Task: estimate the ωB97X-D3(BJ) result for gaseous [(TaF5)2]⁻ (doublet, anion of: tantalum pentafluoride dimer).
Answer: Ta-Ta distance 3.430 Å and shortest Ta-F distance 1.878 Å